Computed values

Crystal & Symmetry & System & Theory & Remark & Result \\
\hline
Si3Ge2Sn & P3m1 & - & DFT (PBE) & - & lattice parameter along the a axis 4.063 Å; unit-cell edge length c 10.02 Å; ρ_calc 4.034 g/cc; average nearest-neighbor distance ⟨dNN⟩ 2.456 Å; closest contact distance among atoms other than hydrogen 2.411 Å \\
rock-salt TiN & Fm-3m & neutral Ti vacancy, 32-atom cell, Ti-rich & WC & doubtful: it includes the strain energy of another functional's geometry & ΔEf 4.2 eV \\
TaAsCl & P-6m2 & Te substituting for Cl, 1 in 8 & PBE+D3(BJ) & - & substitution energy 0.8 eV \\
Ru2ZnSi(110) surface & P4/mmm & 6.2 Å slab & DFT (PBE) & - & density of states within about 0.2 eV of the Fermi energy 1.030 states/eV per atom \\